Calculated properties

As vacancy in the interface region of Al2O3 on As-terminated In0.5Ga0.5As(001), interface 1, upper (001) surface of In0.5Ga0.5As, As-terminated, adjoining Al2O3: site 3.8 Å within In0.5Ga0.5As, bonded to 2 Ga + 2 In by TASK (remark: one site in one model; includes a wider rearrangement of the stack; not converged with the cell's size; the same calculation in HSE06 missed its lab check) → Fermi level position above the In0.5Ga0.5As VBM where the stable charge state changes between +1 and -1 0.39 eV